NpSeF in P-6m2 | r2SCAN | energy above the convex hull: 0.0 meV atom⁻¹ | crystal binding energy relative to isolated atoms: 5.56 eV atom⁻¹ | calculated density: 9.12 g/cm3 | formation energy with SOC: -2.890 eV atom⁻¹
LaAsO3 in P21/c | r2SCAN shifted to the HSE06 gap | principal refractive index at 589 nm (9° from a): 2.00 | refractive index for 589 nm light polarised parallel to the b-axis: 2.05 | refractive index at 589 nm approximately along c*: 2.08
Cs2KTlBi2 in Ibam | r2SCAN+rVV10 | electric field gradient (EFG) V_zz at cesium nuclei: -6.54 ×10²¹ V/m² | Cs quadrupolar asymmetry parameter η_Q: 0.22 | absolute value of the nuclear quadrupole coupling constant of cesium: 0.543 MHz | highest Cs NQR frequency: 0.116 MHz | electric field gradient (EFG) V_zz at potassium nuclei: 1.81 ×10²¹ V/m² | K quadrupolar asymmetry parameter η_Q: 0.42
AuCrGeS3 in Cmcm | HSE06 | calculated bandgap: 0.8 eV
KSb4F13 in I-4 | r2SCAN | energy above the convex hull: 0.0 meV atom⁻¹ | crystal binding energy relative to isolated atoms: 3.83 eV atom⁻¹ | calculated density: 4.42 g/cm3 | formation energy with SOC: -2.576 eV atom⁻¹; vs experimental value: density = 4.32 g/cm³ (measured density)
NbPd2Pt5 in I4/mmm | r2SCAN | (ρλ)_max (worst transport axis): 19.2 ×10⁻¹⁶ Ω m²
NaFeI4 in I-4 | r2SCAN+U+rVV10 | maximum sphere-projected spin moment: 3.84 μB
orthorhombic NdMnO3 | r2SCAN+U | Pugh's ratio B/G: 2.21 | v_l: 5.99 km/s | transverse acoustic velocity: 3.18 km/s | average speed of sound: 3.56 km/s | Debye temperature: 462 K | lower limit of lattice thermal conductivity: 1.3 W/m-K